| compound | symmetry | case | method | remark | result |
|---|---|---|---|---|---|
| IrSi | Pnma, #62 | C diffusing interstitially, fastest direction: [001] | RPBE + harmonic transition-state theory on rescaled r2SCAN geometries and vibrations | not checked against measurements | log10 of the diffusivity in m²/s (100 °C) -24.9; log10 of the diffusivity in m²/s (400 °C) -16.4; log10 of the diffusivity in m²/s (800 °C) -12.5; activation energy of diffusion (Arrhenius slope at 400 °C) 1.40 eV; log10 of the diffusion prefactor D0 in m²/s (400 °C) -6.0 |
| wurtzite ZnO | P63mc, #186 | S-vacancy pair (S_O–V_O), q = +2 | r2SCAN | - | Bader charge of O (mean over 2 atoms 3.6 Å from the defect's centre) -1.25 e; Bader charge of Zn (one atom 3.8 Å from the defect's centre) 1.22 e; Bader charge of O (one atom 3.9 Å from the defect's centre) -1.27 e; Bader charge of O (mean over 2 atoms 4.2 Å from the defect's centre) -1.26 e; Bader charge of O (mean over 2 atoms 4.5 Å from the defect's centre) -1.26 e |
| gaseous BH(NH3)⁺ | - | doublet, cation of: amminehydridoboron | ωB97X-D3(BJ) | - | Hirshfeld charge on the B atom 0.35 e; Hirshfeld charge on the lone H on the central B 0.01 e; Hirshfeld charge on the ammine ligand 0.64 e; Hirshfeld spin population on the B atom 0.83; Hirshfeld spin population on the lone H on the central B 0.06; Hirshfeld spin population on the ammine ligand 0.11 |
| aqueous-phase rupture of the Sn–O linkage by H2SO4 in a tin-oxo photoresist modeled as the cluster Sn(CH3)(OH)2-OSn(OH)2CH3 | - | with 3 extra waters treated explicitly, 1 mol L⁻¹ preassembled etchant, metal first coordinates the incoming group | PBE0-D3(BJ)/SMD//B3LYP-D4 | this method missed its lab check; includes the metal's uptake of water; the metal may hold too few waters; forms with a further bridge, which can be much lower, were left out | Gibbs energy of the reactant complex relative to the separated reactants (25 °C) -53.7 kJ/mol; Gibbs energy of the first transition state relative to the separated reactants (Sn-O forms, 25 °C) -39.9 kJ/mol; Gibbs energy of the intermediate relative to the separated reactants (with the bond whole and a new group other than water on the metal, 25 °C) -74.1 kJ/mol; Gibbs energy of the second transition state relative to the separated reactants (Sn-O breaks, 25 °C) -49.0 kJ/mol; Gibbs energy of the product complex relative to the separated reactants (25 °C) -55.2 kJ/mol |
| amorphous multicomponent oxide with In, Ga and Zn cations in a mole ratio of 5:1:6 | - | O atom (bonded to 2 In and 1 Zn; 3.29 Å from the defect) at an O vacancy holding one H (charge +1; as H on metal; the missing O was bonded to 1 In, 1 Ga and 2 Zn; nearest metals Ga at 1.8 Å, Zn at 2.0 Å, In at 2.1 Å, Zn at 2.7 Å and Zn at 3.0 Å) | HSE06 on r2SCAN geometries | such values missed their lab check; a learned potential made the glass | quadrupole coupling C_Q of ¹⁷O 4.68 MHz |
| alpha-quartz SiO2 | P3221, #154 | Si-site vacancy (V_Si), overall spin moment 0 μB when the defect charge is 0, 1 μB when it is -1, metastable arrangement when it is 0 | HSE06 | may be a broken-symmetry spin state; one charge is never the lowest (negative U) | mass-weighted displacement ΔQ between the charge states (0/-1) 7.51 amu^½ Å; largest displacement of an atom between the charge states (0/-1) 0.60 Å |
| amorphous multicomponent oxide with In, Ga and Zn cations in a mole ratio of 2:3:1 | - | O atom (bonded to 2 In and 2 Zn at 1.96 to 2.20 Å), sample 1, generated by quenching, no defect introduced | r2SCAN | such values missed their lab check; a learned potential made the glass | quadrupole coupling C_Q of ¹⁷O -1.96 MHz; field-gradient asymmetry η 0.46 |
| β-Si3N4(0001) with 6.0 NH2 and 6.0 NH per nm² | - | F atom (in F4H2NW; bonded to W) of the adsorbed product of the step N-WF5* + NH3 → N-WF4(NH2)* + HF (earlier: WF6 binds at N-H and loses F as HF), coverage 0.67 per nm² | PBEsol ΔSCF on r2SCAN+rVV10 geometries | its lab check passed, but had no case like this; the product may have lower forms | core-level F 1s binding energy (from the vacuum level of the adsorbate-free surface, calibrated to one measured line) 687.42 eV |
| TaN | P-6m2, #187 | freestanding (10-10) thin film (t = 1.27 nm), Ta-terminated upper face, dissimilar lower face, 10 atomic layers, I ∥ [0001] at 300 K | r2SCAN | not checked against measurements; a slightly lower magnetic state may exist | ballistic conductance per width 5.85 G₀/nm; ballistic conductance per cross-sectional area 0.356 ×10¹⁵ S/m²; ratio to the bulk's ballistic conductance per area 15.1; ratio to the bulk's conductivity (at the same constant relaxation time) 13.9 |
| 3C-SiC | F-43m | interstitial In, in the lowest form on its migration path | r2SCAN | not checked against measurements | lowest principal value of the elastic dipole (positive if it expands the crystal) (charge +3, Fermi level at the valence band top) 21.9 eV; middle principal value of the elastic dipole (positive if it expands the crystal) (charge +3, Fermi level at the valence band top) 28.1 eV; highest principal value of the elastic dipole (positive if it expands the crystal) (charge +3, Fermi level at the valence band top) 30.1 eV |
| interstitial H in a W(001)/orthorhombic Hf0.5Zr0.5O2/W(001) stack | - | at a depth of 3.0 Å into the electrode from interface 1, 7.5×10¹³ cm⁻² | r2SCAN | one site in one model; not checked against measurements | formation energy at the electrode's Fermi level (against H2 molecules) 0.60 eV |
| hydroxylated monoclinic HfO2(-111), with 2.3 terminal OH and 2.3 bridging OH per nm² | - | S atom (bonded to H and C, and to Hf of the surface; donating an H bond to O) of intact adsorbed PhSH, coverage 0.76 per nm² | PBEsol ΔSCF on r2SCAN+rVV10 geometries | its lab check passed, but had no case like this | core-level S 2p3/2 binding energy (from the vacuum level of the adsorbate-free surface, calibrated to one measured line) 168.30 eV |
| gas-phase DEA reaction WOBr4 + e⁻ → WOBr3 + Br⁻ | - | - | CCSD(T)//ωB97X-D3(BJ) | not checked against measurements; some of this molecule's thresholds have a large triples correction | thermochemical threshold energy at 0 K -1.20 eV |
| OH⁻ attack on GeH(SiH3)F–H (molecular model of SiGe) in water with rupture of the Ge–H bond | - | 3 added explicit waters, c(etchant) = 1 mol/L, associative path instead of the lowest path located | PBE0-D3(BJ)/SMD//B3LYP-D4 | this method missed its lab check; rough, as a constrained structure stands in for a saddle; ωB97M-V's barriers for Ge and SiGe are far above those from measured etch rates | Gibbs energy barrier at 25 °C (largest rise from the reactants or any minimum reached first) 91.5 kJ/mol |
| C | Fd-3m | H on C's site, charge -1, 2 unpaired electrons, H relaxed off the site, no free-carrier scattering, 1e20 defects/cm³ | r2SCAN + T-matrix and Boltzmann transport | this method missed its lab check on dopants that give free carriers; leaves out scattering by the defect's spin or reorientation | lattice thermal conductivity at 200 K 1560 W/(m K); lattice thermal conductivity at 400 K 583 W/(m K); lattice thermal conductivity at 600 K 459 W/(m K) |
| TiN | Fm-3m | free-standing 3.06 nm thick (111) film, 25 atomic layers, both faces Ti-terminated | RPBE on rescaled r2SCAN geometries | - | density of states at the Fermi level 0.456 states/(eV atom) |